{"formula": "NiCo₄RhCu₂", "sg": "P4/mmm", "xc": "HSE06 hybrid DFT", "remark": "doubtful: it includes the strain energy of another functional's geometry", "ΔHf [eV per atom]": -0.03}